formula & case & functional & remark & result \\
\hline
vacuum-separated ZrO$_{2}$ (112) slab containing 8 cation planes and constructed from the tetragonal structure (space group P42/nmc) & 1 adsorbed H$_{2}$O per face per 37 Å² surface unit cell, indices based on a 3.6 × 3.6 × 5.2 Å unit cell & r2SCAN+rVV10 & not checked against measurements; it may have no barrier to the lower form; only metastable & average net cation charge from Bader analysis in cation layer 1 from the surface, mean of both surfaces 2.65 e; average net cation charge from Bader analysis in cation layer 2 from the surface, mean of both surfaces 2.66 e; average net cation charge from Bader analysis in cation layer 3 from the surface, mean of both surfaces 2.70 e; average net cation charge from Bader analysis in cation layer 4 from the surface, mean of both surfaces 2.68 e \\
slab model of the antipolar orthorhombic Pbca HfO$_{2}$ (010) surface (free-standing, 6 cation layers) & 10.0 × 5.2 × 5.0 Å cell setting, -3% equibiaxial strain, adsorbate-free & r2SCAN+rVV10 & not checked against measurements & average net cation charge from Bader analysis in cation layer 1 from the surface, mean of both surfaces 2.56 e; average net cation charge from Bader analysis in cation layer 2 from the surface, mean of both surfaces 2.64 e; average net cation charge from Bader analysis in cation layer 3 from the surface, mean of both surfaces 2.65 e \\
substrate-free Hf$_{0.5}$Zr$_{0.5}$O$_{2}$ film 7 cation layers thick, cut parallel to the (101) plane of the non-polar Pbcn crystal & indices defined for lattice constants 4.9, 5.7, 5.2 Å, hafnium and zirconium occupying alternate planes, nothing adsorbed & r2SCAN+rVV10 & not checked against measurements & average net cation charge from Bader analysis in cation layer 1 from the surface, mean of both surfaces 2.61 e; average net cation charge from Bader analysis in cation layer 2 from the surface, mean of both surfaces 2.65 e; average net cation charge from Bader analysis in cation layer 3 from the surface, mean of both surfaces 2.66 e; average net cation charge from Bader analysis in cation layer 4 from the surface, mean of both surfaces 2.67 e \\